Simulation summary

Mg6ZnFeO8 (space group P4/mmm) / r2SCAN+U / splitting between the top valence band and the next same-spin band: 1.00 eV
BaPr2NiO5 (space group Immm) / r2SCAN+U / splitting between the top valence band and the next same-spin band: 0.19 eV
SrAg2F6 (space group Cmcm) / DFT-r2SCAN / splitting between the top valence band and the next same-spin band: 0.00 eV
TiMoF6 (space group C2/m) / r2SCAN+U / splitting between the top valence band and the next same-spin band: 1.34 eV